PW91 predicts that La4Mg3Zn in Im-3m (remark: doubtful: it includes the strain energy of another functional's geometry) has an energy of mixing from LaZn and LaMg in the Pm-3m structure of 20.13 meV/atom.